DFT results

crystal & space group & system & theory & remark & energy of substitution [eV] \\
\hline
2H-carborundum & - & Ga on the Si site, under -0.75% of biaxial strain in the (0001) plane, 1 in 18 & PBE+D3 & doubtful: it includes the strain energy of another functional's geometry & 2.61 \\
Hg6Si2O7 & C2/m & Zn on the Hg site (site 2 of 2), 1 in 12 & PET-OMat-S (machine-learned potential) & - & -0.89 \\
SnSi2C3 & P3m1 & Ga on the Sn site, 1 in 4 & SevenNet-0 (machine-learned potential) & - & -0.83 \\
Ga2AlSb3 & P3m1 & Cd substituting for Al (site 1 of 2), 1 in 6 & DFT-PBE & - & 0.60 \\
MgMnO2 & C2/m & Cr substituting for Mn, 1 in 8 & DFT-PBEsol & doubtful & 0.38 \\
bcc wolfram & - & Mn substitutional, 1 in 32 & DFT-PBEsol & - & 0.65 \\
TiSnS4 & P2/m & Hf on the Ti site, 1 in 4 & MACE-MPA-0 (machine-learned potential) & doubtful: it includes the strain energy of another functional's geometry & -0.94 \\
fcc lanthanum metal & - & Y substitutional, 1 in 27 & DFT-r2SCAN & doubtful: the cells may differ in a second way, such as a distortion that only some of them made, so their differences needn't come from the stated change & -0.12 \\
Cu4InGa3O8 & P2/m & Al on the Ga site (site 1 of 3), 1 in 6 & DFT-r2SCAN & - & -2.83 \\
CoCuBC & Amm2 & Au on the Co site, 1 in 8 & DFT-PBEsol & - & 1.79 \\
PdBi & P6_3/mmc & Cd on the Bi site, 1 in 16 & PET-OMAD-S (machine-learned potential) & - & 0.34 \\
ZrPt3Si4 & Pm & Ge on the Si site (site 3 of 4), 1 in 16 & PET-OMat-S (machine-learned potential) & - & 0.16 \\
BaTiO3 & Amm2 & Fe substituting for Ti, 1 in 6 & DFT-PBE & - & 6.34 \\
Sb2Se2Te & R-3m & Ge on the Sb site, under +3% of biaxial strain in the (0001) plane (on the ordered crystal's own axes), 1 in 14 & DFT-r2SCAN & doubtful: it includes the strain energy of another functional's geometry & 0.57 \\
NbMoS2Se2 & P-6m2 & In on the Nb site, 1 in 4 & MACE-MPA-0 (machine-learned potential) & doubtful: it includes the strain energy of another functional's geometry & 3.61 \\
TiTaCN & R3m & Bi on the Ta site, 1 in 7 & DFT (LDA) & doubtful: it includes the strain energy of another functional's geometry & 7.57 \\
Hf2SSe2Te & P3m1 & Sb on the Te site, 1 in 4 & DFT (LDA) & doubtful: it includes the strain energy of another functional's geometry & 1.21 \\
Ge3Si7 & Cm & As on the Si site (site 5 of 7), 1 in 21 & DFT-PBE & doubtful: it includes the strain energy of another functional's geometry & 0.58 \\
Si4GeC3 & P-43m & N on the Ge site, 1 in 4 & DFT (LDA) & doubtful: it includes the strain energy of another functional's geometry & -5.22 \\
Sc2Ge2Te5 & P-3m1 & Sb substituting for Te (next to 6 Ge), 1 in 20 & DFT (LDA) & doubtful: it includes the strain energy of another functional's geometry & 0.55 \\
SnSiO4 & Cmmm & P on the O site (3-fold site), 1 in 16 & DFT-PBE & doubtful & 5.35 \\
Si2GeSn & R3m & C on the Ge site, 1 in 7 & PET-OMAD-S (machine-learned potential) & - & 1.00 \\
orthorhombic lanthanum dititanate & Cmc2_1 & Nb on the Ti site (site 2 of 2), 1 in 8 & r2SCAN+D3(BJ)-ATM & doubtful: it includes the strain energy of another functional's geometry & 1.99 \\
Y2ScInN4 & R-3m & Sn on the Sc site, 1 in 4 & DFT-PBE & doubtful: it includes the strain energy of another functional's geometry & 5.30 \\
FeCoSi4 & R-3m & Zn on the Fe site, 1 in 4 & DFT-PBE & doubtful & 1.47 \\
LiCaP & P31m & Zn on the Li site, 1 in 9 & DFT-r2SCAN & - & 2.03 \\
In2SeS & R3m & Te on the Se site, 1 in 7 & MACE-MPA-0+D3(BJ) (machine-learned potential) & - & 0.62 \\
Bi3V3N8 & Pm & Sn on the vanadium site (site 3 of 3), 1 in 6 & DFT-PBE & - & 3.98 \\
Mg2SnSiN4 & I-4 & Sb on the Si site, 1 in 4 & DFT (LDA) & doubtful & 5.37 \\
SnSi5C4Ge2 & P3m1 & N on the C site (site 4 of 4), 1 in 12 & DFT (LDA) & doubtful: it includes the strain energy of another functional's geometry & -0.65 \\
Si5GeN8 & Pm & O on the N site (site 5 of 8), 1 in 16 & DFT-PBEsol & - & 0.88 \\
NaO4I & C2/c & N substituting for O, 1 in 16 & DFT-PBEsol & doubtful: it relaxed to a cell whose proportions differ from the given one's by over 8% & 4.63 \\